r²SCAN run on N dangling bond backed by two Al and one Ga, with the N replaced by O, near the Si3N4/polar Al0.25Ga0.75N interfaces, 1.0 Å into the Al0.25Ga0.75N from interface 2, the N face, (000-1), of Al0.25Ga0.75N against Si3N4 (remark: one site in one model; not checked against measurements) finished: passivation energy relative to molecular O2 and N2, E_F at Al0.25Ga0.75N mid-gap, negative when exothermic = -4.18 eV